Simulation summary

Calculations on the reaction Ru(tmm)(CO)3 → Ru(tmm)(CO)2* + CO* (Ru(tmm)(CO)3 = tricarbonyl(trimethylenemethane)ruthenium) at a full inhibitor layer of 3-hexyne (bound by hexyne → C6H9* + ½ H2; 2.8 per nm²) on bare TiN(100) (1.78 nm² cell) with r²SCAN+rVV10 (remark: not checked against measurements; its electronic state is in doubt) yield a reaction energy to the adsorbed products, relative to the separated reactants of 0.55 eV.

Calculations on the reaction HI* → H* + I* on Si-terminated IrSi(011) (axes b < a < c) with optB88-vdW//rev-vdW-DF2 (remark: not checked against measurements) yield a reaction energy for separately adsorbed reactants and products of -1.33 eV.

With RPBE//rev-vdW-DF2, we obtain for the reaction Ru(chd)(CO)3* + O* → Ru(CO)3* + cyclo[CH(O)CH2CH2CHCHCH]* on Ru(0001) (chd: 1,3-cyclohexadiene) (remark: this method puts whole depositions too far uphill) a reaction energy for separately adsorbed reactants and products of 0.38 eV.

With rev-vdW-DF2, we obtain for the decomposition of surface-bound CH3C(CH2)CH3 to surface-bound CH3C(CH)CH3 and hydrogen adatom on W(110) (remark: not checked against measurements) a reaction energy for separately adsorbed reactants and products of -0.49 eV.

With rev-vdW-DF2, we obtain for the reaction Co(CH2CHCH2)* + O* → Co* + CH2CHCH2O* on Co(0001) (remark: this method puts whole depositions too far uphill) a reaction energy for separately adsorbed reactants and products of 0.61 eV.

With rev-vdW-DF2//r²SCAN+rVV10, we obtain for the reaction AsHC(CH3)3* → AsH* + H* + CH2C(CH3)2(g) (β-hydride elimination; the group's β H atom goes to a surface Ge atom that is three or more bonds from its site) at the two atoms of one dimer (Ge-AsHC(CH3)3 and Ge-H) on otherwise adsorbate-free Si(001)-(2×1) capped by one monolayer of Ge (lateral cell area of 2.36 nm²) (remark: not checked against measurements) a ΔE to the non-interacting products (reaction energy) of 0.91 eV.

With RPBE//rev-vdW-DF2, we obtain for the reaction Ta(CH3)3Cl2* + AlH(CH3)2* → Ta(CH3)3Cl* + AlH(CH3)2Cl* on Al-terminated Al3Ta(110) (remark: this method puts whole depositions too far uphill; an adsorbed state has a lower form, perhaps behind a barrier) a reaction energy for separately adsorbed reactants and products of -1.04 eV.

With optB88-vdW//r²SCAN+rVV10, we obtain for the reaction pyridine → C5H4N* + H* (by C-H scission) on amorphous MoO3 with 4.1 OH/nm² (model of the native oxide on Mo) (slab cell with a surface area of 1.46 nm²) (remark: not checked against measurements; one patch of a glass that a learned potential made) a reaction energy to the adsorbed products, relative to the separated reactants of -0.85 eV.

Calculations on the reaction Mo((CH3)3CN)(N(CH3)2)2* → Mo((CH3)3CN)(N(CH3)2)* + N(CH3)2* on Si-terminated Mo3Si(110) with r²SCAN+rVV10//rev-vdW-DF2 (remark: this method puts whole depositions too far uphill) yield a reaction energy for separately adsorbed reactants and products of -0.59 eV.

With r²SCAN+rVV10//rev-vdW-DF2, we obtain for the decomposition of CHOH* to COH* and H* on the Sc/Si-terminated (010) surface of ScSi indexed with c < a < b (remark: not checked against measurements; the program warned about an electronic state) a reaction energy for separately adsorbed reactants and products of 0.08 eV.

With rev-vdW-DF2//r²SCAN+rVV10, we obtain for the etch step (*N)2SiF2 + HF(g) → (*N)SiF3 + *NH (HF breaking the Si-N back bond; once the site has reacted with 1 HF; the site also has a dative bond to *NH2) on β-Si3N4(0001) slab covered with 6.0 F/nm² and 6.0 NH/nm² (1.50 nm² slab model) (remark: not checked against measurements; other bonds change too) a reaction energy from separated reactants to product of -1.49 eV and an energy change on forming the product from the separated reactants at the most favourable site identified of -1.49 eV.

Calculations on the conversion of Mo(OH)Cl4* and H* into MoCl4* and H2O* over the silicon-terminated (10-11) facet of hexagonal MoSi2 with RPBE//rev-vdW-DF2 (remark: this method puts whole depositions too far uphill; the surface itself rearranges) yield a reaction energy for separately adsorbed reactants and products of 0.76 eV.

With HSE06-D3(BJ)//r²SCAN+rVV10, we obtain for the reaction H* + H* → H2(g) (recombinative desorption) at two top atoms that surface each other across a trough (Ga-H and N-H) on GaN (10-10) surface, otherwise clean (lateral cell area of 1.32 nm²) (remark: not checked against measurements) a ΔE to the non-interacting products (reaction energy) of 1.52 eV, a pre-desorption reaction energy (to adsorbed products) of 1.34 eV and a desorption energy of the gaseous product of 0.19 eV.

With r²SCAN+rVV10//rev-vdW-DF2, we obtain for *Al(C2H5)2I → *Al(C2H5)2 + *I on the Al/Sc-terminated Al3Sc(111) facet (remark: this method puts whole depositions too far uphill; an adsorbate has partly split) a reaction energy for separately adsorbed reactants and products of -0.08 eV.

With optB88-vdW//rev-vdW-DF2, we obtain for the reaction cyclo[CCHCHCHCH]* → cyclo[CCCHCHCH]* + H* on Al-terminated γ-TiAl(110) (remark: not checked against measurements) a reaction energy for separately adsorbed reactants and products of -1.06 eV.

With r²SCAN+rVV10//rev-vdW-DF2, we obtain for CH3NHC_ad → CH2NHC_ad + H_ad on δ-Ni2Si (100) (Ni-terminated, axes b < a < c) (remark: not checked against measurements) a reaction energy for separately adsorbed reactants and products of 0.57 eV.

Calculations on the reaction O-[C4H12NSi]* + HfCp2Me2 → O-Hf(C5H5)2Me* + [C4H12NSi]Me (HfCp2Me2 = bis(cyclopentadienyl)dimethylhafnium) at a full inhibitor layer of bis(dimethylamino)dimethylsilane (bound by SiMe2(NMe2)2 + H* → SiC4H12N* + C2H7N; 2.1 per nm²), less one molecule per cell, on amorphous SiO2 with 4.1 OH per nm² (1.45 nm² cell) with ωB97M-V//r²SCAN+rVV10 (remark: not checked against measurements; one patch of a glass that a learned potential made; the reference layer relaxed to a lower form; the slab has a lower form) yield a reaction energy to the adsorbed products, relative to the separated reactants of -0.47 eV and a reaction energy including product desorption, relative to the separated reactants of -0.39 eV.

Calculations on decomposition of adsorbed CCCCC to adsorbed CCCC and adsorbed atomic carbon on the Ir(211) surface with r²SCAN+rVV10//rev-vdW-DF2 (remark: not checked against measurements) yield a reaction energy for separately adsorbed reactants and products of -0.68 eV.

With PBE0-D3(BJ) on r²SCAN+rVV10 geometries, we obtain for the reaction Si-Si + NH3 → Si-NH2 + H-Si of one molecule with one Si-Si bond in hydrogenated amorphous silicon (a-Si:H) containing 10% hydrogen (H12Si108 supercell) (one typical bond, r = 2.37 Å, CN = 4 for the attacked Si and 4 for the leaving Si, all neighbors Si, leaving-atom angles to the bond 90°/96°/116°) (remark: the same calculation in r2SCAN+rVV10 missed its lab check on reaction energies; a learned potential made the glass; other bonds change too; some cells of the glass have a lower form) an E(product) − E(empty glass) − E(free molecule) of 0.57 eV.

Calculations on the reaction C4H9S* → C4H8 + SH* at a full inhibitor layer of butanethiol (bound by BuSH → C4H9S* + ½ H2; 5.9 per nm²) on Mo(110) (clean surface) (slab cell with a surface area of 1.54 nm²) with r²SCAN+rVV10 (remark: this method missed its lab check on layers' densities and losses) yield a ΔE_rxn (adsorbed products) of 1.15 eV, an energy change of reaction, with the gaseous product released from the surface of 1.62 eV and a desorption energy of the gaseous by-product of 0.46 eV.

Calculations on *TiI4 → *TiI3 + *I on the Si/Ti-terminated Ti5Si3(0001) facet with RPBE//rev-vdW-DF2 (remark: this method puts whole depositions too far uphill; its magnetic state may differ from rev-vdW-DF2's; the program warned about an electronic state) yield a reaction energy for separately adsorbed reactants and products of -2.34 eV.

With optB88-vdW//rev-vdW-DF2, we obtain for BHN(C(CH3)(NCH3))(CH3)* → Me-amd* + BH* on the Ni(111) surface (Me-amd: N,N'-dimethylacetamidinate) (remark: not checked against measurements) a reaction energy for separately adsorbed reactants and products of 0.51 eV.

With RPBE//rev-vdW-DF2, we obtain for HCl* + O* → OH* + Cl* on Cu(111) (remark: not checked against measurements) a reaction energy for separately adsorbed reactants and products of -1.33 eV.

Calculations on SiHCl3(a) → SiHCl2(a) + Cl(a) on the Si-terminated (112) face of the tetragonal polymorph of WSi2 with r²SCAN+rVV10//rev-vdW-DF2 (remark: not checked against measurements) yield a reaction energy for separately adsorbed reactants and products of -1.50 eV.